{"formula": "ZnO", "expt.": "zone-centre TO phonon 407 cm⁻¹ (wurtzite, Raman scattering)", "xc": "r2SCAN+D4", "remark": "the highest polar mode's", "νTO(Γ) [cm^-1]": 405}
{"formula": "β-K2CrO4", "xc": "DFT (r2SCAN)", "remark": "the highest polar mode's", "νTO(Γ) [cm^-1]": 976}